Calculated properties

A Co(Pt) center (site 5 of 5) in Pt7Cu5 in Pmm2 (14.3% Co substitution) was studied in HSE06, where its electronic DOS in a window of about ±0.4 eV centered on the Fermi energy equals 0.370 states/eV per atom, its spin polarisation of the electronic states near the Fermi level equals -5.69 %, its total magnetic moment per cell equals 2.901 μ_B and its largest on-site spin moment equals 2.510 μ_B.
Within HSE06, Sr2PdZn5 in P21/m is found to have an electronic DOS in a window of about ±0.4 eV centered on the Fermi energy of 0.401 states/eV per atom.
A neutral C interstitial in TaMo3Ge4Si4 in Pm (24-atom cell) was studied in HISS, where its electronic DOS in a window of about ±0.4 eV centered on the Fermi energy equals 0.095 states/eV per atom.
Zr3C2 in R-3m was studied in HSE06, where its electronic DOS in a window of about ±0.4 eV centered on the Fermi energy equals 0.395 states/eV per atom.
A Ga(Si) center (next to 6 Ti) in WTi5C4Si2 in P3m1 (1 in every 8 substituted) was studied in r2SCAN+SOC, where its electronic DOS in a window of about ±0.4 eV centered on the Fermi energy equals 0.294 states/eV per atom.
A Ni(Ta) center (6-fold site) in Ta3B2 in P4/mbm (1 in every 18 substituted) was studied in PBEsol, where its electronic DOS in a window of about ±0.4 eV centered on the Fermi energy equals 0.368 states/eV per atom.
Within rMS-RPBEl, Li8NbO6 in R-3 (remark: doubtful: a missing or small moment may come from starting with too little spin, or none) is found to have an electronic DOS in a window of about ±0.4 eV centered on the Fermi energy of 0.391 states/eV per atom.
An Au(Pt) center in L12 Fe3Pt in Pm-3m (1 in every 8 substituted) was studied in HISS (remark: doubtful: the cells may be in different spin or electronic states, so their differences needn't come from the stated change), where its electronic DOS in a window of about ±0.4 eV centered on the Fermi energy equals 0.162 states/eV per atom, its spin polarisation of the electronic states near the Fermi level equals 6.43 %, its total magnetic moment per cell equals 77.35 μ_B and its largest on-site spin moment equals 3.269 μ_B.
Within HSE06, Ag substituting for Pd (11-fold site) in hexagonal Pd2Ge in P-62m (5.56% Ag) is found to have an electronic DOS in a window of about ±0.4 eV centered on the Fermi energy of 0.153 states/eV per atom.
Within HSE06, a Pb(Ti) center in C15 TiCo2 (1 in every 8 substituted) is found to have an electronic DOS in a window of about ±0.4 eV centered on the Fermi energy of 0.834 states/eV per atom.
A Rh(Ta) center (site 1 of 2) in 6R-TaSe2 in R3m (1 in every 8 substituted) was studied in r2SCAN (remark: doubtful: the cells may differ in a second way, such as a distortion that only some of them made, so their differences needn't come from the stated change), where its electronic DOS in a window of about ±0.4 eV centered on the Fermi energy equals 0.434 states/eV per atom.
Within r2SCAN+rVV10, a P(Si) center (site 1 of 7) in ordered Sn0.25Ge0.3125Si0.4375 in Cm (1 in every 14 substituted) is found to have an electronic DOS in a window of about ±0.4 eV centered on the Fermi energy of 0.161 states/eV per atom.
Within PBEsol, ZrNb2VN4 in Pmm2 is found to have an electronic DOS in a window of about ±0.4 eV centered on the Fermi energy of 0.409 states/eV per atom.
Within PBEsol, Ti4MoSi3 in Cmmm is found to have an electronic DOS in a window of about ±0.4 eV centered on the Fermi energy of 0.793 states/eV per atom.
An Y(Sc) center in ScRhIn5 in P4/mmm (1 in every 4 substituted) was studied in HSE06, where its electronic DOS in a window of about ±0.4 eV centered on the Fermi energy equals 0.276 states/eV per atom.
Within BEEF-vdW, Ta2WMoCo8 in P3m1 is found to have an electronic DOS in a window of about ±0.4 eV centered on the Fermi energy of 1.464 states/eV per atom, a spin polarisation of the electronic states near the Fermi level of -18.38 % and a largest on-site spin moment of 1.274 μ_B.
Within LDA (VWN), Sc2ZrZn in P4/mmm is found to have an electronic DOS in a window of about ±0.4 eV centered on the Fermi energy of 1.093 states/eV per atom.
Mg3RhAl3Si2 in P31m was studied in r2SCAN, where its electronic DOS in a window of about ±0.4 eV centered on the Fermi energy equals 0.319 states/eV per atom.
TiMo3Te8 in P-6m2 was studied in mBEEF, where its electronic DOS in a window of about ±0.4 eV centered on the Fermi energy equals 0.257 states/eV per atom.
An As(Sb)^× center in Hf4Sb2AsP in P-3m1 (calculated in a cell of 32 atoms) was studied in HSE06 (remark: doubtful), where its electronic DOS in a window of about ±0.4 eV centered on the Fermi energy equals 0.206 states/eV per atom.
ordered Zr0.5Ti0.5Pd7 in P4/mmm was studied in TM, where its electronic DOS in a window of about ±0.4 eV centered on the Fermi energy equals 0.970 states/eV per atom.
Within rVV10, Pt7Ge in Fm-3m is found to have an electronic DOS in a window of about ±0.4 eV centered on the Fermi energy of 0.965 states/eV per atom.
Fe substituting for Pt (next to 8 Al and 2 Cu) in RuPt2CuAl8 in P422 (1 in 8) was studied in r2SCAN (remark: doubtful: the cells may differ in a second way, such as a distortion that only some of them made, so their differences needn't come from the stated change), where its electronic DOS in a window of about ±0.4 eV centered on the Fermi energy equals 0.365 states/eV per atom.
An In(Mg) center in CaMgCu in Pbcm (1 in every 8 substituted) was studied in SCAN+rVV10, where its electronic DOS in a window of about ±0.4 eV centered on the Fermi energy equals 0.483 states/eV per atom.